crystal	space group	system	method	work function [eV]
In2Ti6O	C2/m, no. 12	(100) face	r²SCAN	4.31
NiBiSe	P213, no. 198	(100) face, non-spin-polarized	r²SCAN+rVV10	4.48
AlCoFe2	Immm, no. 71	(010) face	r²SCAN	4.90
Pd6MnMg2	P42/mnm, no. 136	(301) face	r²SCAN	4.45
Sn4Au2Pt	R-3m, no. 166	(10-14) face	r²SCAN+rVV10	4.47
Cd2Na	P6/mmm, no. 191	(10-11) face	PBEsol	3.30
La2BC	C2/m, no. 12	(51-2) face	r²SCAN	2.40
Ga2InNi3	P6/mmm, no. 191	(0001) face, non-spin-polarized	r²SCAN	4.35
BiCa3O6	R-3, no. 148	(10-11) face	r²SCAN	4.64
V3Ti4	R-3m, no. 166	(10-17) face	r²SCAN	4.25
Pd4Ti3	I4/mmm, no. 139	(110) face	r²SCAN	4.33
BaMg4Si3	P4/mmm	(113) surface	r²SCAN	3.51